The reaction SiHCl3(g) → SiHCl2* + Cl* (dissociative adsorption) at two bonded surface atoms (bare Ge and bare Ge) on otherwise H-terminated Ge(110) (1.36 nm² surface cell) was studied in rev-vdW-DF2//r²SCAN+rVV10 (remark: not checked against measurements), where its reactant adsorption energy (negative if bound) equals -0.32 eV and its energy change on going from the separated reactants to the product equals -1.24 eV.

Within r²SCAN with HSE06 band edges, Cl_O in B-Ta₂O₅ in C2/c (Wyckoff site 4e with 2 Ta neighbors at an average distance of 1.91 Å, under the growth conditions most favorable to the defect, Δμ_Cl = -2.05 eV and Δμ_O = -4.21 eV relative to the elemental phases) (remark: not converged with the cell's size; not checked against measurements) is found to have a formation energy E_f of the defect with charge +1 for a Fermi level at the top of the valence band of -2.55 eV and a defect formation energy E^f for a mid-gap Fermi level of -0.18 eV.

Within HSE06-D3(BJ)//r²SCAN+rVV10, the etch step *Al + *OH + HBr(g) → *Al-Br + H2O(g) (HBr turning OH into H2O) on hydroxylated α-Al2O3(1-102), with 4.1 terminal OH and 4.1 bridging OH per nm² (1.22 nm² surface cell) (remark: not checked against measurements) is found to have an energy of reaction between the separated reactants and the separated products of -0.22 eV, an E_rxn at the best site found, isolated reactants to isolated products of -0.56 eV and an E(adsorbed products) − E(separated reactants) of -1.75 eV.

A Zn atom (bonded to 5 O; 3.76 Å from the defect) at an O vacancy holding one H (charge +1; as H on metal; the missing O was bonded to 2 Ga and 1 Zn; nearest metals Zn at 1.9 Å, Ga at 1.9 Å, Ga at 1.9 Å, Ga at 3.2 Å and Ga at 3.4 Å) in amorphous In-Ga-Zn oxide (In:Ga:Zn = 1:1:4) was studied in r2SCAN (remark: not checked against measurements; a learned potential made the glass; without the cell's charged background, about 0.2 eV higher per unit of positive charge; with the core hole its sign may differ), where its ΔEB(Zn 1s, initial state) with respect to the pristine-film Zn average equals 0.16 eV and its initial-state ΔBE(Zn 1s) vs. the same atom without the defect equals 0.06 eV.

Within RPBE on r²SCAN+rVV10 geometries, one potassium atom on an unsupported, defect-free monolayer of 1T-HfSe₂ (remark: not checked against measurements; may not be converged) is found to have a through-plane migration barrier across the sheet from the landing site of 5.59 eV.

A C atom (in C8H8O2Ru; bonded to O and Ru) of reacted tricarbonyl(1,3-cyclohexadiene)ruthenium (split into C8H8O2Ru (on Mo and O) and CO (on Mo)) on Mo(110)-(2×1)-O (θ = 1/2, 3-fold hollow sites) (adsorbate coverage of 0.89 per nm²) was studied in RPBE ΔSCF on r²SCAN+rVV10 geometries (remark: its lab check passed, but had no case like this; other products may be lower), where its EB(C 1s) (EF = 0, calibrated to one experimental line) equals 285.68 eV.

Within optB88-vdW//rev-vdW-DF2, CH₃CNCH* dissociation to CH₃CNC* + H* on Ni-terminated δ-Ni₂Si(100) (cell axes ordered b < a < c) (remark: not checked against measurements) is found to have a surface reaction energy ΔE, each adsorbate in its own cell of 0.36 eV.

Within RPBE//rev-vdW-DF2, the reaction Co(CO)4(g) + 2 SiH3N(CH3)2(g) → CoSi2(s) + 2 HN(CH3)2(g) + 4 CO(g) + 2 H2(g) (remark: this method missed its lab check, putting depositions too far uphill) is found to have a reaction energy (electronic) of 1.07 eV, a ΔrG at 200 °C, pi = 1 bar for every gas of -1.94 eV, a ΔrG at 300 °C, pi = 1 bar for every gas of -2.54 eV and a ΔrG at 400 °C, pi = 1 bar for every gas of -3.13 eV.

Mo (single atom) / pristine free-standing graphene was studied in RPBE on r²SCAN+rVV10 geometries (remark: not checked against measurements; assumes that the spin changes freely), where its through-plane migration barrier across the sheet from the landing site equals 6.62 eV.

Within r²SCAN+rVV10, polar orthorhombic HfO₂ whose cation sites are 6.25% Y and 3.12% Si, with 1.56% of the O sites vacant to compensate (0 GPa, Hf₂₉Y₂SiO₆₃ quasirandom supercell, single configuration) (remark: not checked against measurements) is found to have a BH of 211 GPa and a polycrystalline shear modulus in the Hill approximation of 101 GPa.

Within PBEsol ΔSCF on r²SCAN+rVV10 geometries, an N atom (bonded to 3 C, and to Ir of the surface) of intact adsorbed NMe3 on (111) surface of iridium with 25% of its fcc hollows occupied by oxygen in a 2×2 superstructure (adsorbate coverage of 0.98 per nm²) (remark: its lab check passed, but had no case like this) is found to have an EB(N 1s) (EF = 0, calibrated to one experimental line) of 399.94 eV.

dysprosium-doped zinc blende GaN, 25 at.% on the cation sublattice (0 GPa, Ga₃₆Dy₁₂N₄₈ quasirandom supercell, single configuration) was studied in r²SCAN+rVV10, where its effective coordination of Ga atoms equals 4.0, its mean Ga bond length equals 1.968 Å, its effective coordination of Dy atoms equals 4.0, its mean Dy bond length equals 2.219 Å, its effective coordination of N atoms equals 3.7 and its mean N bond length equals 1.999 Å.

V on Al's site in zinc-blende AlAs in F-43m (neutral, 2 unpaired electrons, 1e20 defects/cm³, 300 K, relaxation-time approximation) was studied in PBEsol (partly with r²SCAN force constants) + T-matrix and Boltzmann transport (remark: the same calculation in r2SCAN missed its lab check; leaves out scattering by the defect's spin or reorientation), where its vibrational frequency below which modes carry 50% of the phonon heat flux equals 1.7 THz and its cutoff phonon mean free path for 50% accumulation of κ_lat equals 330 nm.

Within rev-vdW-DF2, the surface reaction WO₂(CH₃)Cl* + H* ⟶ WO₂Cl* + CH₄* on the W(110) slab (remark: the saddle is only one stage's, and another may be higher; DFT didn't follow the whole path) is found to have a W-C bond length in the transition state (breaking bond) of 2.29 Å, a TS C···H distance (bond formation) of 1.47 Å, a transition-state imaginary-mode wavenumber with immobile slab atoms, sign dropped of 973 1/cm, a q_ads(TS), net Bader charge of -1.87 e and a zero-point energy correction to the forward activation energy of -0.01 eV.

Within scalar-relativistic r²SCAN, an isolated system of one neutral tungsten atom and one neutral lead atom (in the lowest electronic state located) is found to have an energy of the second-lowest electron configuration found relative to the lowest at r = 1.4 Å of 0.21 eV, an energy of the second-lowest electron configuration found relative to the lowest at r = 1.5 Å of 0.45 eV, an energy of the second-lowest electron configuration found relative to the lowest at r = 1.6 Å of 0.40 eV, an energy of the second-lowest electron configuration found relative to the lowest at r = 1.8 Å of 0.96 eV, an energy of the second-lowest electron configuration found relative to the lowest at r = 2 Å of 0.54 eV and an energy of the second-lowest electron configuration found relative to the lowest at r = 2.2 Å of 0.08 eV.

HfO2 in P21/c (baddeleyite structure, axes a < b < c, β = 100°, in shear on (110) along [00-1], other stresses relaxed) was studied in RPBE, where its shear component of the Cauchy stress at an imposed shear strain of 8.3% equals 4.82 GPa, its shear component of the Cauchy stress at an imposed shear strain of 8.8% equals 4.63 GPa, its shear component of the Cauchy stress at an imposed shear strain of 9.2% equals 4.28 GPa, its shear component of the Cauchy stress at an imposed shear strain of 9.6% equals 3.73 GPa and its shear component of the Cauchy stress at an imposed shear strain of 10.5% equals 2.62 GPa.